Calculations on BaLaCuS₃ (space group Pnma, no. 62) with r2SCAN yield a specific heat at constant volume at 298 K of 0.324 kJ/(kg K).

With r2SCAN, we obtain for lithium oxide (space group Fm3̄m, no. 225) a specific heat at constant volume at 298 K of 1.72 kJ/(kg K).

Calculations on Ni(VO)₂(PO₄)₂·4H₂O (space group I4/m, no. 87) with r2SCAN+U yield a specific heat at constant volume at 298 K of 0.823 kJ/(kg K).

Calculations on Cs₃NaCr₂O₈ (space group P3̄m1, no. 164) with r2SCAN yield a specific heat at constant volume at 298 K of 0.420 kJ/(kg K).

With r2SCAN, we obtain for Cu3VSe4 (space group P-43m) a specific heat at constant volume at 298 K of 0.333 kJ/(kg K).

Calculations on Cu2B2SeS3 (space group C2) with r2SCAN yield a specific heat at constant volume at 298 K of 0.493 kJ/(kg K).

Calculations on Cs₂Ag₂ZrTe₄ (space group C222, no. 21) with r2SCAN+rVV10 yield a specific heat at constant volume at 298 K of 0.202 kJ/(kg K).

Calculations on FeNbO₃F (space group P2₁/m, no. 11) with r2SCAN+U yield a specific heat at constant volume at 298 K of 0.545 kJ/(kg K).

With r2SCAN+rVV10, we obtain for Ga2Te3 (space group Imm2) a specific heat at constant volume at 298 K of 0.230 kJ/(kg K).

Calculations on TlCrMo₂O₈ (space group Pnma, no. 62) with r2SCAN+U yield a specific heat at constant volume at 298 K of 0.390 kJ/(kg K).

Calculations on ScCl3 (space group R-3) with r2SCAN+rVV10 yield a specific heat at constant volume at 298 K of 0.606 kJ/(kg K).

Calculations on Mg2TaN3 (space group C2/c) with r2SCAN yield a specific heat at constant volume at 298 K of 0.395 kJ/(kg K).

With r2SCAN+U, we obtain for manganese aluminate (space group Imma, no. 74) a specific heat at constant volume at 298 K of 0.710 kJ/(kg K).

With r2SCAN+U+rVV10, we obtain for cesium vanadium trichloride (space group P6₃/mmc, no. 194) a specific heat at constant volume at 298 K of 0.405 kJ/(kg K).

Calculations on LaMoO4 (space group C2/c) with r2SCAN+U yield a specific heat at constant volume at 298 K of 0.394 kJ/(kg K).

Calculations on BaCl₂·2H₂O (space group P2₁/c, no. 14) with r2SCAN yield a specific heat at constant volume at 298 K of 0.594 kJ/(kg K).